DFT results

PrBiTe2Cl2 (P4mm), -0.5% uniaxial strain along [110] by MACE-MPA-0+D3(BJ) (machine-learned potential) → energy relative to the unstrained structure 0.206 meV per atom, uniaxial stress (tension positive) -0.488 GPa
Ti2Sn3O10 (Cmmm), +1.5% shear strain between [001] and [010] by CHGNet 0.3.0 (machine-learned potential) → energy relative to the unstrained structure 0.462 meV per atom, shearing stress (τ) 0.844 GPa
PtCu2 (C2/m), +3% biaxial strain in the (001) plane by MEAM (force field) → energy relative to the unstrained structure 14.85 meV per atom, mean in-plane stress σ∥ (positive = tensile) 5.968 GPa
SiPBr (Ima2, No. 46), +2% uniaxial strain along [001] by DFT-LDA (remark: doubtful: it relaxed to a cell whose proportions differ from the given one's by over 8%) → energy relative to the unstrained structure 0.423 meV per atom, uniaxial stress (tension positive) 0.282 GPa
In6PtGe2O9 (Fm-3m), +1.5% biaxial strain in the (001) plane by SevenNet-l3i5 (machine-learned potential) → energy relative to the unstrained structure 2.647 meV per atom, mean in-plane stress σ∥ (positive = tensile) 1.894 GPa
aluminium niobate (AlNbO₄) (Pbcn, No. 60), -2.4% biaxial strain in the (001) plane by DFT (PBEsol) → energy relative to the unstrained structure 15.24 meV per atom, mean in-plane stress σ∥ (positive = tensile) -10.40 GPa
W2S3Se (P3m1), +1% biaxial strain in the (0001) plane by GFN1-xTB (tight binding) → energy relative to the unstrained structure 2.446 meV per atom, mean in-plane stress σ∥ (positive = tensile) 2.209 GPa
Hf2Ni3Si4 (Cmce), +3% biaxial strain in the (001) plane by PET-MAD-S 1.6 (machine-learned potential) → energy relative to the unstrained structure 22.24 meV per atom, mean in-plane stress σ∥ (positive = tensile) 8.488 GPa
TiSiC2 (P3m1), -2.4% uniaxial strain along [1-100] by WC (remark: doubtful: it includes the strain energy of another functional's geometry) → energy relative to the unstrained structure 2.645 meV per atom
GeSi₂ (C2/m, No. 12), +1.2% uniaxial strain along [100] by Tersoff (force field) → energy relative to the unstrained structure 1.483 meV per atom, uniaxial stress (tension positive) 1.908 GPa
tin silicide (SnSi₁₁) (C222, No. 21), -0.75% biaxial strain in the (001) plane by r2SCAN meta-GGA (remark: doubtful) → energy relative to the unstrained structure 1.331 meV per atom
2H-tungsten diselenide (P6₃/mmc, No. 194), +2% biaxial strain in the (0001) plane by rev-vdW-DF2 → energy relative to the unstrained structure 11.17 meV per atom, mean in-plane stress σ∥ (positive = tensile) 4.133 GPa